Simulation summary

clean (110) surface of molybdenum, reaction Mo-[C5H13O2Si]* + MoO2Cl2 → Mo-MoOCl2(O[C5H13O2Si])* at a full inhibitor layer of trimethoxy(propyl)silane (bound by Si(nPr)(OMe)3 → SiC5H13O2* + CH2O* + ½ H2; 2.0 per nm²), 1.54 nm² of surface per supercell / r²SCAN+rVV10 / d(Si–O) of the reacting pair at the TS: 2.58 Å / d(Si–Mo) of the reacting pair at the TS: 3.37 Å / reacting Mo-Mo distance at the TS: 3.05 Å